Simulation summary

Q: What does PET-OMat-S+D3(BJ) (machine-learned potential) give for cassiterite (tin dioxide) (+1.2% [100] uniaxial strain)?
A: The elastic strain energy is 0.392 meV/atom and the uniaxial stress σ (positive in tension) is 1.229 GPa.

Q: What does PET-OMAD-S (machine-learned potential) give for In₇P₆Sb (space group No. 160)?
A: The lowest zone-center optical phonon frequency (negative if imaginary) is 23.69 1/cm.